DFT results

r2SCAN meta-GGA gives the (10-10) surface of Pt8GeB3 (#164) (remark: perhaps lowered by a distortion) a surface energy σ of 1.18 J m⁻². r²SCAN+rVV10 gives the (10-1) surface of K2PbSnBr2Cl4 (#1) a surface energy σ of 0.23 J m⁻². r2SCAN meta-GGA predicts that the (111) surface of Li4BaSrCaSi2N6 (#5) has a surface energy σ of 0.84 J m⁻². r²SCAN+rVV10 gives the (01-12) surface of LuCdAsSe (#156) a surface energy σ of 0.66 J m⁻². r2SCAN meta-GGA gives the (001) surface of CoPdPt2 (P4/mmm) a surface energy σ of 1.99 J m⁻². r2SCAN meta-GGA gives the (01-13) surface of Ti4ON (#164) a surface energy σ of 1.99 J m⁻². r2SCAN meta-GGA gives the (100) surface of CdZnGaAlSbAsS2 (P21) a surface energy σ of 0.34 J m⁻². r2SCAN meta-GGA gives the (11-21) surface of intermetallic KPt4Cu (#187) a surface energy σ of 1.35 J m⁻². r2SCAN meta-GGA predicts that the (100) surface of LiSrCuGeSe4 (#82) has a surface energy σ of 0.36 J m⁻². r2SCAN meta-GGA predicts that the (100) surface of intermetallic HfFeSn (#216) has a surface energy σ of 1.58 J m⁻². r²SCAN+rVV10 gives the (210) surface of Ac4AsP3 (#221) a surface energy σ of 1.09 J m⁻². r2SCAN meta-GGA predicts that the (0001) surface of MgSi2C2 (#166) (remark: may be polar) has a surface energy σ of 2.29 J m⁻². r2SCAN meta-GGA gives the (101) surface of tungsten silicide (WSi) (#129) a surface energy σ of 2.71 J m⁻². r2SCAN meta-GGA gives the (012) surface of K3Gd(BO3)2 (#62) a surface energy σ of 0.69 J m⁻². r²SCAN+rVV10 predicts that the (001) surface of thallium cyanamide (#139) (remark: perhaps lowered by a distortion) has a surface energy σ of 0.63 J m⁻². r2SCAN meta-GGA predicts that the (010) surface of Ba12Zn11PdZr2S28 (#1) has a surface energy σ of 0.46 J m⁻².